First-principles data

| Crystal | Space group | System | Theory | Remark | Result |
|---|---|---|---|---|---|
| MgAl₂O₄ spinel | Fd3̄m, #227 | vanadium substitutional on Mg | r2SCAN | - | nearest-neighbour distance d_NN of V (neighbour: O), charge -1 1.97 angstrom; distance of the V atom from the lattice site, charge -1 0.29 angstrom |
| rhombohedral YOF | R3̄m, #166 | vanadium substitutional on Y | HSE06 | - | nearest-neighbour distance d_NN of V (neighbour: O), charge +2 1.69 angstrom; distance of the V atom from the lattice site, charge +2 0.72 angstrom; nearest-neighbour distance d_NN of V (neighbour: O), charge +1 1.76 angstrom; distance of the V atom from the lattice site, charge +1 0.58 angstrom; nearest-neighbour distance d_NN of V (neighbour: O), charge 0 1.95 angstrom; distance of the V atom from the lattice site, charge 0 0.34 angstrom |
| tetragonal BaTiO₃ | P4mm, #99 | vanadium substitutional on Ti | DD-RSH-CAM | the perfect host is probably unstable at 0 K | nearest-neighbour distance d_NN of V (neighbour: O), charge +1 1.68 angstrom; distance of the V atom from the lattice site, charge +1 0.09 angstrom; nearest-neighbour distance d_NN of V (neighbour: O), charge 0 1.68 angstrom; distance of the V atom from the lattice site, charge 0 0.02 angstrom; nearest-neighbour distance d_NN of V (neighbour: O), charge -1 1.93 angstrom; distance of the V atom from the lattice site, charge -1 0.05 angstrom |
| YAG (Y₃Al₅O₁₂) | Ia3̄d, #230 | vanadium substitutional on Y | DD-RSH-CAM | - | nearest-neighbour distance d_NN of V (neighbour: O), charge +2 1.81 angstrom; distance of the V atom from the lattice site, charge +2 0.69 angstrom; nearest-neighbour distance d_NN of V (neighbour: O), charge +1 1.95 angstrom; distance of the V atom from the lattice site, charge +1 0.53 angstrom; nearest-neighbour distance d_NN of V (neighbour: O), charge 0 2.09 angstrom; distance of the V atom from the lattice site, charge 0 0.41 angstrom |